Compound, Space group, Case, Theory, Remark, Result
alphaII-VO(PO4), -, "W_V center, in the growth that favours it most", r2SCAN+rVV10 with HSE06 band edges, further charges may be stable, formation energy with Fermi level at valence band top (charge 0) 0.13 eV
RuRh2PtGa4, R-3m, -, r2SCAN meta-GGA, -, field gradient Vzz (Pt) 3.88 ×10²¹ V/m²; field gradient's asymmetry (Pt) 0.00